First-principles data

When MgZnPb2As4 in I-4 is calculated with vdW-DF2 (remark: without LO-TO splitting), the highest zone-center phonon is 266 cm-1.